Computed values

| Formula | Space group | Method | Result |
|---|---|---|---|
| C7H5N3OS | P21/c | r2SCAN+rVV10 | electron density of states mass 5.5 m_e; effective density of conduction states at 300 K 3.3e+20 per cm³; distance to the next conduction band 0.00 eV; hole mass 5.3 m_e; hole density of states mass 4.5 m_e; effective density of valence states at 300 K 2.4e+20 per cm³ |
| Rb3Ca(PO4)2 | C2/m | r2SCAN | hole mass (at 23° from [101]) 1.6 m_e; hole mass (along b) 14 m_e; hole mass (at 7° from [10−1]) 33 m_e |
| SnTa3S8 | P63mc | r2SCAN | mean Bader basin volume (Sn) 19.1 Å³; mean Bader basin volume (Ta) 12.2 Å³; mean Bader basin volume (S) 26.7 Å³ |
| RbCsSiO2S | No. 12 | HSE06 | computed least direct gap 4.82 eV; computed band gap with spin-orbit coupling 4.79 eV |
| HfPdF6 | No. 148 | HSE06 | computed band gap 4.43 eV |
| V2AmRb3O8 | No. 164 | r2SCAN | effective density of valence states at 300 K 1.1e+21 per cm³; distance to the next valence band of its spin 0.00 eV; distance to the valence top of the other spin 2.20 eV |
| HfRhBi | F-43m | r2SCAN | bulk over shear modulus 2.44; longitudinal sound speed 4.14 km/s; transverse sound speed 2.13 km/s; mean sound speed 2.38 km/s; Debye temperature 255 K; minimum lattice thermal conductivity 0.60 W/(m K) |
| Ir2MgSc2 | No. 71 | r2SCAN | energy of formation -0.81 eV/atom |